Calculated properties

P at the Σ11 (113)[1$\bar{1}$0] STGB in bcc Mo (one impurity atom per 0.99 nm²) was studied in r²SCAN (remark: not checked against measurements), where its free-surface segregation energy, ΔE$_{seg}$^FS, relative to substitutional solute in bulk Mo, for the lowest-energy site on either fracture surface (negative = segregation favored) equals -3.06 eV.
Within r²SCAN, Ag at the coincidence interface of Mo(110) with N-terminated wurtzite AlN(000-1) (one solute atom per 0.84 nm², matched at 6:5 surface cells, rotated by 19.5°, AlN strained by 1.4% and -0.6%) (remark: not checked against measurements; an idealized interface, with no sites tried inside the AlN) is found to have a free-surface segregation energy of a solute from a substitutional site in bulk Mo to the Mo fracture surface (negative if bound) of -1.91 eV.
Within r²SCAN, In at the coincidence-site interface joining Mo(110) to TiN(001) (1 solute per 0.84 nm², 12:10 surface unit cell match, twist angle 26.2°, TiN strain -1.9% and -4.1%) (remark: not checked against measurements; an idealized interface, with no sites tried inside the TiN; the fracture surfaces are metastable) is found to have a free-surface segregation energy of a solute from a substitutional site in bulk Mo to the Mo fracture surface (negative if bound) of -2.57 eV.